Within GGA-PBEsol, the (100) surface of Sc2MnGe2 (P4/mbm) (6.5 Å film) (remark: not the ground state) is found to have a workfunction of 3.56 eV. The As$_{W}$ defect in C40 WSi$_2$ (substituted fraction x = 1/9) was studied in r²SCAN, where its calculated HOMO-LUMO energy gap ΔE$_{HL}$ equals 0.000 eV.